Computed values

Within QSGW, tetragonal B2NAs in P-4m2 (under an applied pressure of 5 GPa) is found to have a calculated minimum direct band gap of 0.968 eV.
Within LDA, trigonal CaCu2Se2 in P-3m1 is found to have an average volume per atom of 18.3 Å3/atom.